* Cl elimination from adsorbed Si2Cl6 to adsorbed SiCl2SiCl3 on Si-terminated NiSi2(111) already carrying 7.8 Cl/nm², surface cell area 1.15 nm²: rev-vdW-DF2 (remark: this method missed its lab check on clean surfaces' barriers; the surface itself rearranges; the layer rearranges into a higher form than its reference, and a lower one may exist; the saddle is mainly another motion than the bond's breaking) reaction barrier measured from the adsorbed reactant 3.06 eV, saddle-point energy with respect to the gaseous reactant 2.72 eV, change in transition-state energy from the clean surface, with both energies relative to the gas 2.58 eV
* CH3CH2CH* → CH3CH2C* + H* on Al/Cu-terminated θ-CuAl2(101): RPBE//rev-vdW-DF2 reaction barrier measured from the adsorbed reactant 1.22 eV
* reaction Zr(N(CH3)2)3(Cp)* → Zr(N(CH3)2)3* + (Cp)* on Si-terminated ZrSi2(021) (axes c < a < b): r2SCAN+rVV10//rev-vdW-DF2 (remark: the same calculation in rev-vdW-DF2 missed its lab check; the path may rise further; only an estimate, as no saddle converged) reaction barrier measured from the adsorbed reactant 1.08 eV, saddle-point energy with respect to the gaseous reactant -0.44 eV
* reaction Co(tmeda)Cl2* → Co(CH3N(CH2)CH2CH2N(CH3)CH3)Cl2* + H* on Si-terminated CoSi2(111) precovered with 8.1 Cl per nm², 1.49 nm² cell, tmeda: tetramethylethylenediamine: optB88-vdW//rev-vdW-DF2 (remark: the same calculation in rev-vdW-DF2 missed its lab check on clean surfaces' barriers; the surface itself rearranges; the barrier may be far too high, as the path may not begin at the reactant's lowest pose) reaction barrier measured from the adsorbed reactant 2.47 eV
* decomposition of surface-bound CH2C(O)CHCO to surface-bound CHC(O)CHCO and hydrogen adatom on Rh(100): optB88-vdW//rev-vdW-DF2 (remark: the same calculation in rev-vdW-DF2 missed its lab check) reaction barrier measured from the adsorbed reactant 1.05 eV
* dissociation of adsorbed Rh(CH2CHCH2)(CO)2 into adsorbed Rh(CH2CHCH)(CO)2 and H on CH2CHCH2-precovered Al/Rh-terminated RhAl(110) (2.0 CH2CHCH2/nm²), surface cell area 1.01 nm²: rev-vdW-DF2 (remark: this method missed its lab check on clean surfaces' barriers) reaction barrier measured from the adsorbed reactant 1.00 eV, saddle-point energy with respect to the gaseous reactant -1.82 eV, change in transition-state energy from the clean surface, with both energies relative to the gas 0.04 eV
* Me-amd(ads) → CH3NC(CH3)NCH2(ads) + H(ads) on Co(0001), Me-amd: N,N'-dimethylacetamidinate: RPBE//rev-vdW-DF2 reaction barrier measured from the adsorbed reactant 0.76 eV
* the reaction SiBrI3* → SiI3* + Br* on Si-terminated C49-TiSi2(021) (axes a < c < b): rev-vdW-DF2 (remark: this method missed its lab check; a lower path, on which other bonds change too, may exist; further bonds break past the saddle) reaction barrier measured from the adsorbed reactant 0.46 eV, saddle-point energy with respect to the gaseous reactant -0.16 eV
* the reaction CH3CH2OH* → CH3CH2O* + H* on Ru(0001) precovered with 1.3 dmpd per nm², 1.59 nm² cell, dmpd: 2,4-dimethylpentadienyl: rev-vdW-DF2 (remark: this method missed its lab check on clean surfaces' barriers) reaction barrier measured from the adsorbed reactant 0.59 eV, reverse barrier referenced to the products adsorbed separately 1.25 eV
* reaction (Cp)* → cyclo[CCHCHCHCH]* + H* on Al/Cu-terminated η2-CuAl(001) (axes b < c < a): r2SCAN+rVV10//rev-vdW-DF2 (remark: the same calculation in rev-vdW-DF2 missed its lab check) reaction barrier measured from the adsorbed reactant 1.52 eV
* the reaction cyclo[C(CH3)(SiCl)CHCHCHCH]* → (MeCp)* + SiCl* on Si-terminated HfSi(210) (axes b < c < a): r2SCAN+rVV10//rev-vdW-DF2 (remark: the same calculation in rev-vdW-DF2 missed its lab check; a lower path, on which other bonds change too, may exist) reaction barrier measured from the adsorbed reactant 0.77 eV
* the reaction TaCl5* → TaCl4* + Cl* on Al-terminated Al3Ta(110) precovered with 4.3 I per nm², 1.4 nm² cell: optB88-vdW//rev-vdW-DF2 (remark: the same calculation in rev-vdW-DF2 missed its lab check on clean surfaces' barriers) reaction barrier measured from the adsorbed reactant 0.55 eV
* the reaction Al(N(CH3)2)3* → Al(N(CH3)2)2* + N(CH3)2* on Al-terminated RuAl(100) precovered with 1.9 (EtCp) per nm², 1.61 nm² cell: r2SCAN+rVV10//rev-vdW-DF2 (remark: the same calculation in rev-vdW-DF2 missed its lab check on clean surfaces' barriers; the layer rearranges into a higher form than its reference, and a lower one may exist; the layer has a lower arrangement that the search missed; the search may have missed a lower arrangement of the layer) reaction barrier measured from the adsorbed reactant 1.01 eV
* the reaction SiF4* → SiF3* + F* on Si-terminated Mo3Si(110) precovered with 14.8 Si per nm², 1.35 nm² cell: RPBE//rev-vdW-DF2 (remark: the layer has a lower arrangement that the search missed; the reactant is unbound in this method, so this means little) reaction barrier measured from the adsorbed reactant 1.45 eV
* reaction MoH2Cp2* → MoH2(Cp)* + (Cp)* on Si-terminated tetragonal MoSi2(112) precovered with 7.3 H per nm², surface cell area 1.65 nm²: rev-vdW-DF2 (remark: this method missed its lab check on clean surfaces' barriers; the surface itself rearranges; the layer rearranges into a higher form than its reference, and a lower one may exist; DFT didn't follow the whole path) reaction barrier measured from the adsorbed reactant 2.26 eV, saddle-point energy with respect to the gaseous reactant 0.85 eV
* the reaction Zr(cyclo[CCHCHCHCH])CpCl2* → ZrCpCl2* + cyclo[CCHCHCHCH]* on Al-terminated D023-ZrAl3(110): optB88-vdW//rev-vdW-DF2 (remark: the same calculation in rev-vdW-DF2 missed its lab check) reaction barrier measured from the adsorbed reactant 0.39 eV
* reaction (Cp)* → CHCHCHCHCH* on Al-terminated Ni2Al3(10-11): r2SCAN+rVV10//rev-vdW-DF2 (remark: the same calculation in rev-vdW-DF2 missed its lab check) reaction barrier measured from the adsorbed reactant 1.60 eV
* the reaction NiCp(NO)* → Ni(Cp)* + NO* on Ni/Si-terminated NiSi(111) precovered with 4.3 I per nm², 1.16 nm² cell: optB88-vdW//rev-vdW-DF2 (remark: the same calculation in rev-vdW-DF2 missed its lab check on clean surfaces' barriers; the layer rearranges into a higher form than its reference, and a lower one may exist; a lower path, on which other bonds change too, may exist) reaction barrier measured from the adsorbed reactant 0.65 eV, saddle-point energy with respect to the gaseous reactant -1.57 eV, change in transition-state energy from the clean surface, with both energies relative to the gas 1.00 eV
* reaction Ir(C2H4)2(acac)* → Ir(CH3C(O)CC(CH3)O)(C2H4)2* + H* on Ir(211) precovered with 1.6 acac per nm², 1.82 nm² cell, acac: acetylacetonate: RPBE//rev-vdW-DF2 (remark: the layer has a lower arrangement that the search missed; the layer rearranges into a higher form than its reference, and a lower one may exist; the search may have missed a lower arrangement of the layer; the reactant is unbound in this method, so this means little) reaction barrier measured from the adsorbed reactant 1.31 eV
* SiH4(ads) → SiH3(ads) + H(ads) on Si-terminated NbSi2(10-12), N(CH3)2-precovered at 3.9 nm⁻², surface cell area 1.53 nm²: RPBE//rev-vdW-DF2 (remark: the layer rearranges into a higher form than its reference, and a lower one may exist; it may split as it lands; the reactant is unbound in this method, so this means little) reaction barrier measured from the adsorbed reactant 0.01 eV
* decomposition of surface-bound CH2NH2 to surface-bound CH2 and NH2 on silicon-terminated Mo5Si3(110): optB88-vdW//rev-vdW-DF2 (remark: the same calculation in rev-vdW-DF2 missed its lab check) reaction barrier measured from the adsorbed reactant 1.18 eV
* the reaction Al(CH3)3* → Al(CH3)2* + CH3* on Al/Ni-terminated NiAl(110) precovered with 2.4 dmap per nm², 1.64 nm² cell, dmap: 1-dimethylamino-2-propoxide: rev-vdW-DF2 (remark: this method missed its lab check on clean surfaces' barriers; the layer has a lower arrangement that the search missed; the saddle has no imaginary mode on a rigid slab) reaction barrier measured from the adsorbed reactant 0.26 eV
* reaction Mo((CH3)3CN)2Cl2* → Mo(CH3C(CH2)(CH3)N)((CH3)3CN)Cl2* + H* on Mo(110) precovered with 2.3 (CH3)3CN per nm², surface cell area 1.75 nm²: r2SCAN+rVV10//rev-vdW-DF2 (remark: the same calculation in rev-vdW-DF2 missed its lab check on clean surfaces' barriers; it may split as it lands) reaction barrier measured from the adsorbed reactant 0.79 eV
* SiH3CH3* ⟶ CH3* + SiH3* on Co/Si-terminated CoSi(100) with a CO areal density of 3.4 per nm², surface cell area 1.17 nm²: r2SCAN+rVV10//rev-vdW-DF2 (remark: the same calculation in rev-vdW-DF2 missed its lab check on clean surfaces' barriers; the slab's lower magnetic state isn't used) reaction barrier measured from the adsorbed reactant 1.21 eV, reverse barrier referenced to the products adsorbed separately 1.44 eV, saddle-point energy with respect to the gaseous reactant -0.48 eV